First-principles data

1. HoPd3S4 (Pm-3n, #223): DFT (r2SCAN) ⟨q$_{Bader}$⟩(Ho) 2.02 e, ⟨q$_{Bader}$⟩(Pd) 0.30 e, ⟨q$_{Bader}$⟩(S) -0.73 e
2. Fr$_3$Ag$_3$As$_2$ (No. 166): r2SCAN+rVV10 ⟨q$_{Bader}$⟩(Fr) 0.72 e, ⟨q$_{Bader}$⟩(Ag) -0.13 e, ⟨q$_{Bader}$⟩(As) -0.88 e
3. Th$_2$OsZn (No. 11): DFT (r2SCAN) ⟨q$_{Bader}$⟩(Th) 1.41 e, ⟨q$_{Bader}$⟩(Os) -2.01 e, ⟨q$_{Bader}$⟩(Zn) -0.80 e
4. CaY$_2$Au$_3$ (No. 123): DFT (r2SCAN) ⟨q$_{Bader}$⟩(Ca) 1.39 e, ⟨q$_{Bader}$⟩(Y) 1.74 e, ⟨q$_{Bader}$⟩(Au) -1.63 e